Simulation summary

DFT-r2SCAN run on monoclinic Mo2Rh2Pt5 (C2/m, #12) finished: theoretical energy band gap = 0.00 eV
DFT-r2SCAN run on monoclinic Mg3InSn2 (C2/c, #15) finished: 450 nm reflectance = 77 %, 550 nm reflectance = 76 %, 633 nm reflectance = 74 %, 650 nm reflectance = 73 %